DFT results

Task: estimate the r2SCAN on r2SCAN+rVV10 geometries result for a free-standing (110) film of 6 cation layers cut from rutile (P42/mnm) SnO2 (2×1 cell, bare, doped with 2 N for O and 1 O vacancy per 43 Å² cell, dopants in the outermost cation layer) (remark: the same calculation in r2SCAN+rVV10 missed its lab check).
Answer: E_seg relative to the film center (negative favors segregation) -1.226 eV per N

Task: estimate the HSE06 on r2SCAN geometries result for Br-doped wurtzite CdSe (P6₃mc) with 6.25% of the Se sites replaced by Br (1.1×10²¹ cm⁻³) (neutral dopants in a periodic supercell, lattice constants fixed at the undoped r2SCAN+rVV10 values, without SOC) (remark: not checked against measurements).
Answer: dopant-induced VB edge shift (host-core reference) -0.059 eV, valence-band-edge spectral weight after doping 89 %, Br character of the VBM 0.5 %, change in CBM energy due to doping, with the host atom cores as reference -0.196 eV, unfolded weight at the conduction band edge Ec 99 % and Br character of the CBM 1.9 %

Task: estimate the optB88-vdW on rev-vdW-DF2 geometries result for an ordered monolayer of the phosphonic acid C2H7O3P (R-PO(OH)2 → RPO3H* + ½ H2, R = ethyl) on (100) face of bare copper (remark: not checked against measurements; a small difference, which magnifies errors).
Answer: energy change per molecule added on taking the packing density from 3.94 to 4.51 per nm² (negative if energy is released) -2.6 eV

Q: What does LAK on r2SCAN geometries give for an O atom (bonded to 2 In and 1 Ga at 1.81 to 2.13 Å) in a-InGaO (In:Ga = 3:1) (defect-free, melt-quenched sample 7) (remark: such values missed their lab check; a learned potential made the glass)?
A: The ¹⁷O quadrupole coupling constant (C_Q) is 4.57 MHz.

Q: What does r2SCAN+rVV10 give for the ligand transfer F* + Zn(CH3)2 → CH3* + ZnF(CH3), which hands CH3 to a top Si atom (originally bonded to 3 O and 1 F) on amorphous SiO2 surface with an F coverage of 4.1 nm⁻² (surface unit cell of 1.45 nm²) (remark: one patch of a glass that a learned potential made; the surface is metastable, as it has a lower form)?
A: The r(C–Si) for the newly formed bond, product is 1.83 angstrom.

Task: estimate the DFT-r2SCAN result for the V_Ni–B complex in orthorhombic Ni2Si (space group Pnma) (lowest-energy Ni site, B coordinated by 8 Ni, one Si atom moved from its own sublattice to the Ni sublattice) (remark: rough, from a coarse k-mesh).
Answer: defect relaxation volume -2.5 Å^3

Q: What does HISS give for Ge replacing Ga, plus added H, near the interface of an amorphous HfO2 layer on amorphous InGaZnO4 (2.9 angstroms inside the InGaZnO4 (amorphous) from interface 1) (remark: one site in one model; shallow levels aren't counted; includes a wider rearrangement of the stack)?
A: The preferred charge state for a Fermi level at the valence band top of amorphous InGaZnO4 is 2 e and the q(EF = E_CBM), a-InGaZnO4 is 0.00 e.

Q: What does r2SCAN+rVV10 give for wurtzite-type AlN with gallium substituted on 12.5% and gadolinium on 12.5% of the cation sites (0 GPa, one Al36Ga6Gd6N48 quasirandom supercell, spatially uniform +P to −P switching through P6_3/mmc) (remark: this method missed its lab check; real films switch at far lower fields)?
A: The Ec,int from the path's maximum slope, forward direction is 30.6 MV/cm and the intrinsic switching field from the maximum slope of the energy path, backward is 31.1 MV/cm.

Task: estimate the RPBE//r2SCAN+rVV10 result for the ligand transfer F* + TiCl4 → Cl* + TiFCl3, which hands Cl to a top Y atom (originally bonded to 3 O and 3 F) on F-terminated bixbyite Y2O3(111) (3.1 F nm⁻²) (surface unit cell of 1.94 nm²) (remark: not checked against measurements; the reagent may bind far more strongly at the surface's O).
Answer: adsorption energy of the unreacted molecule (negative = exothermic) -0.75 eV

Q: What does ωB97M-V/SMD//B3LYP-D4 give for the aqueous cleavage of the Si-O bond of SiF3-OHf(OH)3 (a cluster model of a silicate of Hf) by H3PO4 (3 further explicit waters, etchant at 1 mol/L, associative path) (remark: this method missed its lab check; includes the metal's uptake of water; the metal may hold too few waters; forms with a further bridge, which can be much lower, were left out)?
A: The relative electronic energy of the pre-reactive complex (separated reactants set to zero) is -141.9 kJ mol⁻¹, the electronic energy of TS1 (Si–O bond formation) relative to the isolated reactants is -118.1 kJ mol⁻¹, the relative electronic energy of the first intermediate (adduct, separated reactants = 0) is -142.8 kJ mol⁻¹, the TS2 electronic energy (H transfer, vs. free reactants) is -99.4 kJ mol⁻¹, the electronic energy of the second reaction intermediate (adduct) measured from the reactants at infinite separation is -129.9 kJ mol⁻¹ and the electronic energy of TS3 (Si-O bond cleavage) relative to the separated reactants is -81.7 kJ mol⁻¹.

Task: estimate the r2SCAN with a full core hole result for an O atom (neighbours Ga at 1.84 Å (which has 4 O), Ga at 1.86 Å (4 O), In at 2.16 Å (5 O)) in amorphous InGaZnO4 (cooled at 3 K/ps) (defect-free, quenched sample 6, 1 eV broadening, energy scale calibrated to ZnO's measured peak) (remark: such values missed their lab check; a learned potential made the glass).
Answer: oxygen K-edge XAS onset (0.25 Mb cross-section threshold) 532.52 eV, O K-edge absorption centroid position in the 528–548 eV window 538.76 eV, photon energy of the 1st of 3 absorption maxima at the oxygen K edge 533.9 eV, energy of the 2nd of 3 peaks in the O K-edge XANES 539.2 eV and energy of the 3rd of 3 peaks in the O K-edge XAS spectrum 543.4 eV

Q: What does B3LYP-D4/C-PCM give for the first intermediate species in the splitting of the Ga–As linkage of Ga(OH)2(H2O)–AsH2 (a molecular cluster model of GaAs) by HF attack in water (4 further explicit waters, etchant at 1 mol/L, a path on which the metal first binds the new group; at this point: with the bond whole and a new group other than water on the metal)?
A: The Ga–As_LG distance (LG: leaving group) is 2.418 angstrom, the interatomic distance between Ga and F in the new bond is 1.863 angstrom and the bond angle between the newly attached and departing groups is 115 degrees.

Q: What does transition-state theory with Eckart tunneling on PW6B95-D3(BJ)//ωB97X-D3(BJ) give for the gas-phase protolysis Mo(CH2CHCH2)4 + HI → Mo(CH2CHCH2)3I + CH3CHCH2 (remark: the same calculation in ωB97M-V missed its lab check on rates)?
A: The log10 k at 100 °C (high-pressure limit, k in cm³ molecule⁻¹ s⁻¹) is -19.8, the log10 k at 200 °C (high-pressure limit, k in cm³ molecule⁻¹ s⁻¹) is -18.4, the log10 k at 300 °C (high-pressure limit, k in cm³ molecule⁻¹ s⁻¹) is -17.4 and the log10 k at 400 °C (high-pressure limit, k in cm³ molecule⁻¹ s⁻¹) is -16.7.

Q: What does r2SCAN + harmonic transition-state theory give for a near-interface C dangling bond with three Si back-bonds at SiO2 on both polar faces of 4H-SiC, in model 2 (0.8 Å into the 4H-SiC from interface 2, the C face, (000-1), of 4H-SiC against SiO2, total charge 0, reaction: C• + H2 → C-H + H) (remark: one path at one site in one model; only H's modes are counted; no tunnelling; the same calculation in HSE06 missed its lab check)?
A: The factor by which the reverse reaction is faster with hydrogen than with deuterium at 125 °C is 2.3 and the factor by which the reverse reaction is faster with hydrogen than with deuterium at 400 °C is 1.9.

Task: estimate the HSE06 on r2SCAN+rVV10 geometries result for the tetragonal polymorph of HfO2 (P42/nmc) with 6.25% of its cation sites taken by Si and 6.25% by Ti (fully relaxed, single Hf28Si2Ti2O64 SQS) (remark: not checked against measurements; the tetragonal cell is distorted, and is tetragonal only on average).
Answer: calculated E_gap (counting any defect levels) 4.64 eV

Q: What does rev-vdW-DF2 give for the reaction Cu(acac)2* → Cu(acac)* + acac* on Al-terminated θ-CuAl2(001) precovered with 1.6 acac per nm² (1.83 nm² cell, acac: acetylacetonate) (remark: this method missed its lab check on clean surfaces' barriers; the saddle has no imaginary mode on a rigid slab; the surface itself rearranges; the layer rearranges into a higher form than its reference, and a lower one may exist; the saddle is mainly another motion than the bond's breaking)?
A: The apparent activation barrier, referenced to the gas-phase reactant is -3.89 eV.